First-principles data

* rhombohedral HfSiC₂ in R3m, rhombohedral, La dopant on a Hf site, 1 out of 7: DFT-r2SCAN lattice parameter a 3.321 angstrom, c 16.93 angstrom, mean distance between the dopant and its 4 nearest neighbours 2.383 angstrom, ΔV/V (per-atom volumes) 2.930 %